DFT results

PBEsol gives MnNb₅Ni₂Ta₄ in C2/m a density of states within about 0.4 eV of the Fermi level of 1.079 states/eV per atom, a shear modulus (Hill average) of 68.20 GPa, a Young's modulus (Hill average) of 184.2 GPa, a highest zone-centre vibration of the computed cell of 352.1 cm⁻¹, an energy of mixing from Ta2Nb3Ni and Ta2Mn3Ni in the R-3m structure of 23.79 meV/atom and a Poisson's ratio (Hill average) of 0.350.